Relaxed structures from a DFT study of F at the coincidence interface of Ru(0001) with N-terminated TiN(111)

They can include metastable forms and reference structures, such as a clean host or a free molecule. Learned potentials proposed many of the starting structures, and made any amorphous part.

A slab (FN52Ru96Ti39), relaxed in r2SCAN with the first 42 atoms held:
188
Lattice="10.8172 0 0 -5.4086 9.368 0 0 0 32.32" pbc="T T F"
Ti 9.144 0.447 12.426
Ti 2.055 4.119 12.426
Ti -0.004 6.265 12.419
Ti 2.906 6.959 12.419
Ti -2.037 8.423 12.426
Ti 0.85 9.132 12.419
Ti 4.148 1.972 12.506
Ti 7.049 2.635 12.461
Ti -0.861 3.333 12.506
Ti 4.997 4.84 12.461
Ti -2.885 5.514 12.461
Ti 5.874 7.683 12.506
Ti 1.251 1.207 12.551
N 6.66 4.33 13.327
N 5.814 1.442 13.391
N 8.689 2.129 13.389
N 3.739 3.672 13.389
N -1.234 5.041 13.391
N 4.582 6.506 13.391
N -3.267 7.187 13.389
N 2.965 0.698 13.546
N 0.834 2.946 13.546
N 1.654 5.78 13.539
N -0.399 7.939 13.539
N 2.498 8.637 13.539
N 5.362 9.345 13.546
Ru 1.289 4.349 15.199
Ru -1.455 8.971 15.199
Ru 3.919 9.037 15.199
Ru 2.671 1.917 15.264
Ru 5.382 1.933 15.306
Ru 8.087 2.047 15.318
Ru -0.074 2.081 15.264
Ru 3.969 4.234 15.318
Ru 6.66 4.33 15.319
Ru -1.444 4.422 15.306
Ru 2.573 6.64 15.287
Ru 5.222 6.634 15.306
Ru -2.895 6.707 15.318
Ru -0.114 6.713 15.287
Ru -4.252 8.99 15.264
Ru 1.293 9.004 15.287
F 1.251 7.452 3.88
Ti 1.251 7.452 5.642
N 1.672 5.755 6.38
N -0.43 7.937 6.38
N 2.511 8.665 6.38
N 2.924 0.726 6.534
N 5.821 1.446 6.513
N 8.726 2.155 6.524
N 0.831 2.896 6.534
N 3.743 3.627 6.524
N 6.66 4.33 6.516
N -1.241 5.045 6.512
N 4.582 6.498 6.513
N -3.307 7.207 6.524
N 5.406 9.367 6.534
Ti 4.604 0.206 7.238
Ti 7.472 0.918 7.233
Ti 0.441 4.611 7.237
Ti 3.299 5.332 7.233
Ti -1.609 6.739 7.233
Ti 4.116 8.172 7.238
Ti -0.419 1.688 7.279
Ti 2.502 2.413 7.279
Ti 5.401 3.138 7.27
Ti 8.32 3.835 7.27
Ti 6.257 6.015 7.27
Ti -3.739 8.889 7.279
N 9.141 0.467 8.783
N 1.251 1.207 8.824
N 4.151 1.947 8.815
N 7.073 2.66 8.808
N -0.84 3.348 8.815
N 2.074 4.112 8.783
N 5.007 4.806 8.808
N -2.919 5.523 8.808
N -0.046 6.203 8.844
N 2.981 6.954 8.844
N 5.851 7.694 8.816
N -2.053 8.41 8.783
N 0.817 9.2 8.844
Ti 1.668 5.81 9.835
Ti -0.381 7.912 9.835
Ti 2.464 8.635 9.836
Ti 2.919 0.746 9.948
Ti 5.803 1.444 9.921
Ti 8.725 2.149 9.92
Ti 0.816 2.883 9.948
Ti 3.738 3.631 9.921
Ti 6.659 4.33 9.896
Ti -1.231 5.03 9.921
Ti 4.588 6.514 9.921
Ti -3.302 7.209 9.92
Ti -5.392 9.36 9.948
N 4.573 0.24 11.143
N 7.493 0.955 11.128
N 5.397 3.136 11.122
N 8.324 3.833 11.122
N 0.428 4.567 11.142
N 3.32 5.295 11.128
N 6.257 6.02 11.123
N -1.651 6.739 11.128
N 1.251 7.452 11.119
N 4.161 8.182 11.142
N -0.404 1.685 11.172
N 2.492 2.401 11.172
N -3.744 8.903 11.172
Ru -0.105 0.437 17.336
Ru 2.595 0.418 17.337
Ru 5.296 0.414 17.346
Ru 8.017 0.43 17.336
Ru 1.261 2.766 17.336
Ru -0.085 5.108 17.347
Ru 2.602 5.103 17.336
Ru -1.46 7.457 17.337
Ru 1.25 7.453 17.334
Ru 3.948 7.468 17.347
Ru -1.436 2.776 17.364
Ru 3.951 2.75 17.364
Ru 6.665 2.775 17.373
Ru -2.814 5.112 17.373
Ru 5.309 5.103 17.372
Ru -4.173 7.465 17.364
Ru -0.097 1.991 19.491
Ru 2.604 1.98 19.491
Ru 5.314 1.983 19.484
Ru 8.015 1.993 19.484
Ru -1.454 4.337 19.484
Ru 1.256 4.327 19.472
Ru 3.958 4.322 19.485
Ru 6.659 4.329 19.494
Ru -2.813 6.672 19.485
Ru -0.105 6.672 19.466
Ru 2.603 6.668 19.466
Ru 5.3 6.667 19.484
Ru -4.165 9.015 19.491
Ru -1.459 9.009 19.472
Ru 1.252 9.015 19.466
Ru 3.954 9.019 19.471
Ru -0.104 0.425 21.64
Ru 2.603 0.426 21.64
Ru 5.306 0.424 21.636
Ru 8.01 0.423 21.632
Ru -1.453 2.769 21.634
Ru 1.249 2.771 21.64
Ru 3.952 2.767 21.634
Ru 6.658 2.767 21.638
Ru -2.806 5.112 21.639
Ru -0.101 5.113 21.637
Ru 2.598 5.112 21.632
Ru 5.303 5.111 21.638
Ru -4.161 7.455 21.634
Ru -1.452 7.455 21.632
Ru 1.249 7.453 21.627
Ru 3.95 7.454 21.636
Ru -0.104 1.987 23.771
Ru 2.599 1.988 23.77
Ru 5.304 1.988 23.768
Ru 8.01 1.987 23.768
Ru -1.456 4.33 23.768
Ru 1.248 4.33 23.766
Ru 3.951 4.329 23.768
Ru 6.656 4.33 23.77
Ru -2.809 6.673 23.768
Ru -0.104 6.673 23.767
Ru 2.599 6.671 23.767
Ru 5.304 6.672 23.768
Ru -4.161 9.014 23.771
Ru -1.457 9.014 23.766
Ru 1.249 9.013 23.767
Ru 3.952 9.014 23.766
Ru -0.103 0.426 25.816
Ru 2.601 0.428 25.816
Ru 5.308 0.425 25.814
Ru 8.009 0.425 25.814
Ru -1.455 2.769 25.813
Ru 1.248 2.769 25.816
Ru 3.953 2.768 25.813
Ru 6.658 2.768 25.812
Ru -2.807 5.112 25.812
Ru -0.103 5.114 25.814
Ru 2.6 5.111 25.813
Ru 5.304 5.111 25.812
Ru -4.161 7.453 25.813
Ru -1.454 7.454 25.814
Ru 1.249 7.453 25.811
Ru 3.95 7.452 25.814

A slab (N52Ru96Ti39), relaxed in r2SCAN with the first 42 atoms held:
187
Lattice="10.8172 0 0 -5.4086 9.368 0 0 0 32.32" pbc="T T F"
Ti 9.144 0.447 12.426
Ti 2.055 4.119 12.426
Ti -0.004 6.265 12.419
Ti 2.906 6.959 12.419
Ti -2.037 8.423 12.426
Ti 0.85 9.132 12.419
Ti 4.148 1.972 12.506
Ti 7.049 2.635 12.461
Ti -0.861 3.333 12.506
Ti 4.997 4.84 12.461
Ti -2.885 5.514 12.461
Ti 5.874 7.683 12.506
Ti 1.251 1.207 12.551
N 6.66 4.33 13.327
N 5.814 1.442 13.391
N 8.689 2.129 13.389
N 3.739 3.672 13.389
N -1.234 5.041 13.391
N 4.582 6.506 13.391
N -3.267 7.187 13.389
N 2.965 0.698 13.546
N 0.834 2.946 13.546
N 1.654 5.78 13.539
N -0.399 7.939 13.539
N 2.498 8.637 13.539
N 5.362 9.345 13.546
Ru 1.289 4.349 15.199
Ru -1.455 8.971 15.199
Ru 3.919 9.037 15.199
Ru 2.671 1.917 15.264
Ru 5.382 1.933 15.306
Ru 8.087 2.047 15.318
Ru -0.074 2.081 15.264
Ru 3.969 4.234 15.318
Ru 6.66 4.33 15.319
Ru -1.444 4.422 15.306
Ru 2.573 6.64 15.287
Ru 5.222 6.634 15.306
Ru -2.895 6.707 15.318
Ru -0.114 6.713 15.287
Ru -4.252 8.99 15.264
Ru 1.293 9.004 15.287
Ti 1.251 7.452 5.769
N 1.664 5.775 6.384
N -0.408 7.934 6.384
N 2.497 8.649 6.384
N 2.933 0.73 6.53
N 5.819 1.451 6.511
N 8.717 2.144 6.521
N 0.823 2.902 6.53
N 3.738 3.64 6.521
N 6.659 4.33 6.511
N -1.245 5.042 6.511
N 4.586 6.497 6.511
N -3.294 7.205 6.521
N 5.405 9.357 6.53
Ti 4.597 0.234 7.27
Ti 7.463 0.939 7.266
Ti -0.423 1.682 7.291
Ti 2.499 2.419 7.291
Ti 5.4 3.147 7.285
Ti 8.313 3.83 7.285
Ti 0.421 4.591 7.27
Ti 3.321 5.329 7.266
Ti 6.265 6.012 7.285
Ti -1.623 6.721 7.266
Ti 4.143 8.164 7.27
Ti -3.732 8.888 7.291
N 9.143 0.468 8.773
N 1.251 1.207 8.811
N 4.151 1.942 8.797
N 7.074 2.657 8.789
N -0.836 3.351 8.797
N 2.073 4.11 8.773
N 5.004 4.807 8.789
N -2.916 5.525 8.789
N -0.048 6.201 8.837
N 2.984 6.953 8.838
N 5.846 7.696 8.797
N -2.055 8.411 8.773
N 0.817 9.203 8.838
Ti 5.805 1.442 9.932
Ti 8.733 2.147 9.931
Ti 3.733 3.625 9.931
Ti 6.659 4.33 9.904
Ti -1.23 5.033 9.932
Ti 1.669 5.811 9.851
Ti 4.586 6.513 9.932
Ti -3.305 7.217 9.931
Ti -0.379 7.911 9.851
Ti 2.463 8.634 9.851
Ti 2.917 0.742 9.956
Ti 0.82 2.883 9.956
Ti -5.394 9.364 9.956
N 4.573 0.24 11.144
N 7.493 0.956 11.128
N 5.399 3.136 11.119
N 8.323 3.834 11.119
N 0.427 4.567 11.143
N 3.321 5.294 11.128
N 6.256 6.018 11.119
N -1.653 6.739 11.128
N 1.251 7.452 11.123
N 4.161 8.181 11.143
N -0.404 1.686 11.173
N 2.493 2.401 11.173
N -3.745 8.903 11.173
Ru -0.105 0.437 17.337
Ru 2.595 0.418 17.337
Ru 5.296 0.414 17.346
Ru 8.017 0.43 17.336
Ru 1.261 2.766 17.337
Ru -0.085 5.107 17.347
Ru 2.603 5.104 17.336
Ru -1.46 7.457 17.337
Ru 1.25 7.453 17.334
Ru 3.949 7.469 17.347
Ru -1.436 2.776 17.364
Ru 3.952 2.75 17.364
Ru 6.665 2.775 17.373
Ru -2.814 5.112 17.373
Ru 5.309 5.103 17.373
Ru -4.173 7.465 17.364
Ru -0.096 1.992 19.491
Ru 2.605 1.98 19.491
Ru 5.315 1.984 19.484
Ru 8.016 1.994 19.485
Ru -1.453 4.337 19.484
Ru 1.257 4.327 19.472
Ru 3.959 4.322 19.485
Ru 6.66 4.33 19.495
Ru -2.813 6.672 19.485
Ru -0.104 6.672 19.466
Ru 2.604 6.669 19.466
Ru 5.301 6.668 19.484
Ru -4.164 9.015 19.491
Ru -1.458 9.009 19.472
Ru 1.253 9.016 19.466
Ru 3.954 9.02 19.471
Ru -0.103 0.426 21.64
Ru 2.604 0.426 21.64
Ru 5.307 0.424 21.637
Ru 8.011 0.424 21.632
Ru -1.452 2.769 21.634
Ru 1.25 2.771 21.64
Ru 3.953 2.767 21.634
Ru 6.66 2.768 21.639
Ru -2.805 5.113 21.639
Ru -0.1 5.114 21.637
Ru 2.599 5.113 21.632
Ru 5.305 5.112 21.638
Ru -4.16 7.455 21.635
Ru -1.451 7.456 21.633
Ru 1.25 7.453 21.627
Ru 3.951 7.454 21.637
Ru -0.103 1.988 23.771
Ru 2.601 1.988 23.771
Ru 5.305 1.988 23.769
Ru 8.011 1.988 23.768
Ru -1.454 4.33 23.769
Ru 1.249 4.33 23.767
Ru 3.952 4.33 23.768
Ru 6.658 4.331 23.771
Ru -2.807 6.674 23.769
Ru -0.103 6.673 23.767
Ru 2.6 6.672 23.767
Ru 5.305 6.673 23.769
Ru -4.159 9.015 23.771
Ru -1.455 9.014 23.767
Ru 1.25 9.014 23.767
Ru 3.953 9.014 23.767
Ru -0.101 0.427 25.817
Ru 2.602 0.429 25.817
Ru 5.309 0.425 25.814
Ru 8.011 0.426 25.814
Ru -1.453 2.77 25.814
Ru 1.249 2.769 25.817
Ru 3.954 2.768 25.813
Ru 6.659 2.768 25.812
Ru -2.805 5.112 25.812
Ru -0.101 5.115 25.814
Ru 2.601 5.112 25.814
Ru 5.305 5.112 25.813
Ru -4.16 7.454 25.814
Ru -1.453 7.454 25.814
Ru 1.25 7.453 25.812
Ru 3.951 7.452 25.814

A slab (FN52Ru95Ti39), relaxed in r2SCAN with the first 42 atoms held:
187
Lattice="10.8172 0 0 -5.4086 9.368 0 0 0 32.32" pbc="T T F"
Ti 9.144 0.447 12.426
Ti 2.055 4.119 12.426
Ti -0.004 6.265 12.419
Ti 2.906 6.959 12.419
Ti -2.037 8.423 12.426
Ti 0.85 9.132 12.419
Ti 4.148 1.972 12.506
Ti 7.049 2.635 12.461
Ti -0.861 3.333 12.506
Ti 4.997 4.84 12.461
Ti -2.885 5.514 12.461
Ti 5.874 7.683 12.506
Ti 1.251 1.207 12.551
N 6.66 4.33 13.327
N 5.814 1.442 13.391
N 8.689 2.129 13.389
N 3.739 3.672 13.389
N -1.234 5.041 13.391
N 4.582 6.506 13.391
N -3.267 7.187 13.389
N 2.965 0.698 13.546
N 0.834 2.946 13.546
N 1.654 5.78 13.539
N -0.399 7.939 13.539
N 2.498 8.637 13.539
N 5.362 9.345 13.546
Ru 1.289 4.349 15.199
Ru -1.455 8.971 15.199
Ru 3.919 9.037 15.199
Ru 2.671 1.917 15.264
Ru 5.382 1.933 15.306
Ru 8.087 2.047 15.318
Ru -0.074 2.081 15.264
Ru 3.969 4.234 15.318
Ru 6.66 4.33 15.319
Ru -1.444 4.422 15.306
Ru 2.573 6.64 15.287
Ru 5.222 6.634 15.306
Ru -2.895 6.707 15.318
Ru -0.114 6.713 15.287
Ru -4.252 8.99 15.264
Ru 1.293 9.004 15.287
N 0.007 0.008 6.517
N 2.911 0.729 6.517
N 5.824 1.448 6.505
N 8.743 2.166 6.507
N 0.835 2.884 6.517
N 3.744 3.607 6.507
N 6.66 4.33 6.499
N -1.245 5.047 6.505
N 1.667 5.767 6.502
N 4.581 6.494 6.505
N -3.325 7.216 6.507
N -0.417 7.935 6.502
N 2.502 8.655 6.503
Ti 1.251 7.452 7.243
Ti 4.575 0.246 7.26
Ti 7.489 0.969 7.253
Ti -0.415 1.687 7.272
Ti 2.5 2.409 7.272
Ti 5.41 3.13 7.252
Ti 8.322 3.848 7.252
Ti 0.421 4.567 7.26
Ti 3.334 5.292 7.253
Ti 6.246 6.011 7.252
Ti -1.662 6.728 7.253
Ti 4.165 8.177 7.26
Ti -3.741 8.892 7.272
N 9.162 0.487 8.803
N 1.251 1.207 8.825
N 4.157 1.929 8.804
N 7.078 2.651 8.793
N -0.827 3.363 8.804
N 2.08 4.084 8.803
N 4.997 4.807 8.793
N -2.913 5.531 8.793
N 0.001 6.249 8.787
N 2.918 6.971 8.787
N 5.832 7.698 8.804
N -2.081 8.418 8.803
N 0.834 9.137 8.787
Ti 0.008 0.006 9.946
Ti 2.913 0.732 9.946
Ti 5.809 1.436 9.916
Ti 8.737 2.157 9.917
Ti 0.833 2.884 9.945
Ti 3.74 3.617 9.918
Ti 6.659 4.33 9.887
Ti -1.226 5.04 9.916
Ti 1.672 5.784 9.904
Ti 4.578 6.514 9.916
Ti -3.315 7.215 9.917
Ti -0.405 7.922 9.904
Ti 2.486 8.652 9.905
N 4.578 0.24 11.142
N 7.492 0.962 11.126
N 5.406 3.124 11.11
N 8.33 3.848 11.11
N 0.425 4.572 11.142
N 3.326 5.293 11.126
N 6.242 6.018 11.11
N -1.657 6.735 11.126
N 1.251 7.452 11.138
N 4.159 8.178 11.142
N -0.404 1.688 11.176
N 2.495 2.399 11.176
N -3.747 8.902 11.176
Ru -0.106 0.437 17.336
Ru 2.595 0.418 17.337
Ru 5.296 0.414 17.346
Ru 8.016 0.43 17.336
Ru 1.261 2.766 17.335
Ru -0.086 5.107 17.349
Ru 2.605 5.102 17.338
Ru -1.46 7.457 17.334
Ru 1.249 7.455 17.335
Ru 3.948 7.468 17.346
Ru -1.436 2.777 17.365
Ru 3.952 2.751 17.364
Ru 6.664 2.775 17.382
Ru -2.813 5.112 17.373
Ru 5.308 5.102 17.373
Ru -4.175 7.464 17.364
Ru -0.097 1.992 19.489
Ru 2.604 1.981 19.489
Ru 5.316 1.984 19.484
Ru 8.014 1.996 19.483
Ru -1.456 4.335 19.497
Ru 1.256 4.327 19.471
Ru 3.96 4.321 19.501
Ru 6.662 4.328 19.493
Ru -2.813 6.672 19.482
Ru -0.106 6.67 19.465
Ru 2.602 6.668 19.464
Ru 5.297 6.666 19.482
Ru -4.164 9.015 19.486
Ru -1.458 9.009 19.471
Ru 1.252 9.017 19.481
Ru 3.952 9.018 19.47
Ru -0.113 0.425 21.63
Ru 2.602 0.425 21.637
Ru 5.302 0.433 21.638
Ru 8.009 0.433 21.634
Ru -1.456 2.763 21.64
Ru 1.247 2.771 21.626
Ru 3.958 2.759 21.636
Ru -2.813 5.114 21.644
Ru -0.1 5.113 21.637
Ru 2.6 5.108 21.63
Ru 5.312 5.106 21.641
Ru -4.165 7.448 21.625
Ru -1.453 7.453 21.619
Ru 1.245 7.456 21.624
Ru 3.949 7.452 21.626
Ru 6.657 2.767 21.659
Ru -4.169 9.009 23.75
Ru -0.094 1.976 23.762
Ru 2.58 1.985 23.768
Ru 5.337 2.004 23.79
Ru 7.982 2.007 23.783
Ru -1.456 4.33 23.767
Ru 1.248 4.329 23.758
Ru 3.958 4.321 23.77
Ru 6.661 4.295 23.785
Ru -2.814 6.686 23.76
Ru -0.104 6.671 23.759
Ru 2.59 6.667 23.755
Ru 5.3 6.679 23.763
Ru -1.467 8.997 23.764
Ru 1.244 9.021 23.767
Ru 3.954 9.007 23.761
Ru -0.101 0.416 25.8
Ru 2.586 0.417 25.804
Ru 5.256 0.394 25.79
Ru 8.038 0.38 25.79
Ru 3.899 2.738 25.79
Ru -1.457 2.781 25.824
Ru 1.224 2.768 25.799
Ru -2.797 5.106 25.825
Ru -0.046 5.146 25.808
Ru 2.593 5.115 25.812
Ru 5.284 5.159 25.789
Ru -1.467 7.432 25.797
Ru 1.25 7.444 25.812
Ru 3.935 7.445 25.795
Ru -4.169 7.46 25.798
F 8.141 3.628 27.328

A slab (FN52Ru96Ti39), relaxed in r2SCAN with the first 42 atoms held:
188
Lattice="10.8172 0 0 -5.4086 9.368 0 0 0 32.32" pbc="T T F"
Ti 9.144 0.447 12.426
Ti 2.055 4.119 12.426
Ti -0.004 6.265 12.419
Ti 2.906 6.959 12.419
Ti -2.037 8.423 12.426
Ti 0.85 9.132 12.419
Ti 4.148 1.972 12.506
Ti 7.049 2.635 12.461
Ti -0.861 3.333 12.506
Ti 4.997 4.84 12.461
Ti -2.885 5.514 12.461
Ti 5.874 7.683 12.506
Ti 1.251 1.207 12.551
N 6.66 4.33 13.327
N 5.814 1.442 13.391
N 8.689 2.129 13.389
N 3.739 3.672 13.389
N -1.234 5.041 13.391
N 4.582 6.506 13.391
N -3.267 7.187 13.389
N 2.965 0.698 13.546
N 0.834 2.946 13.546
N 1.654 5.78 13.539
N -0.399 7.939 13.539
N 2.498 8.637 13.539
N 5.362 9.345 13.546
Ru 1.289 4.349 15.199
Ru -1.455 8.971 15.199
Ru 3.919 9.037 15.199
Ru 2.671 1.917 15.264
Ru 5.382 1.933 15.306
Ru 8.087 2.047 15.318
Ru -0.074 2.081 15.264
Ru 3.969 4.234 15.318
Ru 6.66 4.33 15.319
Ru -1.444 4.422 15.306
Ru 2.573 6.64 15.287
Ru 5.222 6.634 15.306
Ru -2.895 6.707 15.318
Ru -0.114 6.713 15.287
Ru -4.252 8.99 15.264
Ru 1.293 9.004 15.287
N 0.007 0.008 6.517
N 2.911 0.729 6.517
N 5.824 1.448 6.505
N 8.743 2.166 6.507
N 0.835 2.884 6.517
N 3.744 3.607 6.507
N 6.66 4.33 6.499
N -1.244 5.047 6.505
N 1.667 5.767 6.502
N 4.581 6.494 6.505
N -3.325 7.216 6.507
N -0.417 7.935 6.502
N 2.502 8.655 6.503
Ti 1.251 7.452 7.243
Ti 4.575 0.246 7.26
Ti 7.489 0.969 7.253
Ti -0.415 1.687 7.272
Ti 2.5 2.409 7.272
Ti 5.411 3.131 7.252
Ti 8.322 3.848 7.252
Ti 0.421 4.567 7.26
Ti 3.334 5.292 7.253
Ti 6.245 6.011 7.252
Ti -1.662 6.728 7.253
Ti 4.165 8.177 7.26
Ti -3.741 8.892 7.272
N 9.162 0.487 8.803
N 1.251 1.207 8.825
N 4.157 1.929 8.804
N 7.078 2.651 8.793
N -0.827 3.363 8.804
N 2.08 4.084 8.803
N 4.997 4.807 8.793
N -2.913 5.531 8.793
N 0.001 6.249 8.787
N 2.918 6.971 8.788
N 5.832 7.698 8.804
N -2.081 8.418 8.803
N 0.834 9.137 8.787
Ti 0.008 0.006 9.946
Ti 2.913 0.731 9.946
Ti 5.809 1.436 9.916
Ti 8.737 2.157 9.917
Ti 0.832 2.884 9.946
Ti 3.739 3.617 9.917
Ti 6.659 4.33 9.888
Ti -1.226 5.04 9.916
Ti 1.672 5.783 9.905
Ti 4.578 6.513 9.916
Ti -3.315 7.215 9.917
Ti -0.405 7.922 9.905
Ti 2.485 8.652 9.905
N 4.577 0.24 11.143
N 7.492 0.962 11.126
N 5.407 3.124 11.11
N 8.33 3.847 11.11
N 0.425 4.571 11.142
N 3.326 5.293 11.126
N 6.242 6.018 11.11
N -1.657 6.735 11.126
N 1.251 7.452 11.139
N 4.159 8.178 11.142
N -0.404 1.688 11.176
N 2.495 2.399 11.176
N -3.747 8.902 11.177
Ru -0.106 0.437 17.338
Ru 2.593 0.417 17.337
Ru 5.293 0.414 17.349
Ru 8.016 0.43 17.336
Ru 1.259 2.765 17.337
Ru -0.086 5.106 17.347
Ru 2.601 5.102 17.338
Ru -1.462 7.456 17.336
Ru 1.249 7.452 17.334
Ru 3.947 7.468 17.347
Ru 3.95 2.749 17.364
Ru -1.437 2.775 17.364
Ru 6.663 2.774 17.373
Ru -2.815 5.111 17.374
Ru 5.308 5.102 17.372
Ru -4.175 7.464 17.364
Ru -0.1 1.99 19.491
Ru 2.601 1.979 19.488
Ru 5.31 1.982 19.484
Ru 8.012 1.992 19.485
Ru -1.457 4.335 19.485
Ru 1.253 4.325 19.472
Ru 3.955 4.32 19.485
Ru 6.656 4.328 19.495
Ru -2.817 6.67 19.485
Ru -0.108 6.67 19.467
Ru 2.601 6.67 19.465
Ru 5.297 6.666 19.485
Ru -4.168 9.013 19.491
Ru -1.462 9.007 19.472
Ru 1.251 9.013 19.465
Ru 3.949 9.017 19.47
Ru -0.109 0.423 21.641
Ru 2.598 0.422 21.637
Ru 5.301 0.421 21.637
Ru 8.006 0.424 21.637
Ru -1.46 2.764 21.631
Ru 1.243 2.769 21.636
Ru 3.948 2.765 21.631
Ru 6.656 2.763 21.636
Ru -2.811 5.11 21.64
Ru -0.105 5.113 21.634
Ru 2.593 5.11 21.633
Ru 5.298 5.112 21.635
Ru 1.242 7.449 21.632
Ru 3.948 7.45 21.642
Ru -4.168 7.452 21.631
Ru -1.455 7.452 21.63
Ru -0.112 1.985 23.769
Ru 2.593 1.985 23.765
Ru 5.3 1.984 23.767
Ru 8.004 1.99 23.785
Ru -1.457 4.324 23.77
Ru 1.242 4.329 23.765
Ru 3.947 4.328 23.767
Ru 6.647 4.325 23.773
Ru -2.814 6.675 23.77
Ru -0.113 6.668 23.784
Ru 2.593 6.661 23.76
Ru 5.302 6.667 23.785
Ru -4.167 9.009 23.769
Ru -1.46 9.009 23.765
Ru 1.238 9.014 23.759
Ru 3.953 9.015 23.76
Ru -0.078 0.44 25.81
Ru 2.595 0.426 25.815
Ru 5.273 0.437 25.806
Ru 8.003 0.405 25.816
Ru -1.452 2.778 25.814
Ru 1.243 2.765 25.816
Ru 3.945 2.764 25.811
Ru 6.643 2.777 25.814
Ru -2.812 5.109 25.809
Ru -0.116 5.096 25.815
Ru 2.595 5.075 25.806
Ru 5.304 5.095 25.813
Ru -4.152 7.451 25.814
Ru -1.477 7.451 25.815
Ru 1.257 7.458 25.813
Ru 3.928 7.459 25.817
F 2.607 8.234 27.457
